| Crystal | System | Method | Remark | Result |
|---|---|---|---|---|
| fluorinated (111)-oriented bixbyite In$_2$O$_3$ surface with 3.4 μ-F per nm² | Cl atom (bonded to In of the surface) of reacted HCl (split into Cl (on In) and H (on O)), adsorbed at an areal density of 0.56/nm² | r2SCAN ΔSCF on r2SCAN+rVV10 geometries | its lab check passed, but had no case like this; other products may be lower | core-level Cl 2p3/2 binding energy (from the vacuum level of the adsorbate-free surface, calibrated to one measured line) 203.92 eV |
| Al$_2$O$_3$(1$\bar{1}$02) (α phase, hydroxylated, terminal OH: 4.1 nm⁻², bridging OH: 4.1 nm⁻²) | Cl atom (bonded to Hf, and to Al of the surface; accepting an H bond from O; one of 2 alike) of intact adsorbed HfCl4, adsorbed at an areal density of 0.82/nm² | PBEsol ΔSCF on r2SCAN+rVV10 geometries | its lab check passed, but had no case like this; a bond of the surface opens | core-level Cl 2p3/2 binding energy (from the vacuum level of the adsorbate-free surface, calibrated to one measured line) 203.65 eV |
| clean Cu$_2$O(111) | Cl atom (in C3H7Cl2Si; bonded to Si, and to Cu of the surface) of reacted Si(nPr)Cl3 (split into C3H7Cl2Si (on Cu and O) and Cl (on Cu)), adsorbed at an areal density of 0.81/nm² | r2SCAN ΔSCF on r2SCAN+rVV10 geometries | its lab check passed, but had no case like this; another termination may be more stable; the surface is metastable, as it has a lower form; includes a rearrangement of the slab; other products may be lower | core-level Cl 2p3/2 binding energy (from the vacuum level of the adsorbate-free surface, calibrated to one measured line) 205.61 eV |
| clean diamond C(100)(2×1), symmetric-dimer reconstruction | Cl atom (bonded to C of the surface) of reacted BCl3 (split into BCl2 (on C) and Cl (on C)), adsorbed at an areal density of 0.99/nm² | r2SCAN ΔSCF on r2SCAN+rVV10 geometries | its lab check passed, but had no case like this; other products may be lower | core-level Cl 2p3/2 binding energy (from the vacuum level of the adsorbate-free surface, calibrated to one measured line) 205.14 eV |
| clean GaAs(110) | Cl atom (bonded to Zr, and to Ga of the surface; one of 2 alike) of intact adsorbed ZrCl4, adsorbed at an areal density of 0.74/nm² | r2SCAN ΔSCF on r2SCAN+rVV10 geometries | its lab check passed, but had no case like this | core-level Cl 2p3/2 binding energy (from the vacuum level of the adsorbate-free surface, calibrated to one measured line) 203.84 eV |
| β-Si$_3$N$_4$(0001) surface with 6.0 NH$_2$ and 6.0 NH groups per nm² | Cl atom (in Cl3H5HfN3Ti; bonded to Ti; accepting 2 H bonds from N) of the adsorbed product of the step Hf-N-H* + TiCl4 → Hf-N-TiCl3* + HCl (earlier: HfCl4 binds at N-H and loses Cl as HCl, then NH3 replaces the grafted group's Cl with NH2, releasing HCl (three times)), adsorbed at an areal density of 0.67/nm² | HSE06 ΔSCF on r2SCAN+rVV10 geometries | its lab check passed, but had no case like this; the product may have lower forms | core-level Cl 2p3/2 binding energy (from the vacuum level of the adsorbate-free surface, calibrated to one measured line) 201.25 eV |
| bare Ni(111) | Cl atom (in Cl4Mo; bonded to Mo, and to Ni of the surface; one of 2 alike) of the adsorbed product of the step MoCl5 → MoCl4* + Cl*, coverage 1.20 per nm² | r2SCAN ΔSCF on r2SCAN+rVV10 geometries | its lab check passed, but had no case like this; the product may have lower forms | core-level Cl 2p3/2 binding energy (from the Fermi level, calibrated to one measured line) 198.40 eV |
| H-terminated Si$_{0.5}$Ge$_{0.5}$(100)-(2×1) (one H per dimer atom) | Cl atom (in Cl3In; bonded to In; one of 2 alike) of reacted InCl3 (inserted into a surface Ge-Si bond), adsorbed at an areal density of 0.82/nm² | HSE06 ΔSCF on r2SCAN+rVV10 geometries | its lab check passed, but had no case like this; one random arrangement of the alloy; other products may be lower | core-level Cl 2p3/2 binding energy (from the vacuum level of the adsorbate-free surface, calibrated to one measured line) 202.68 eV |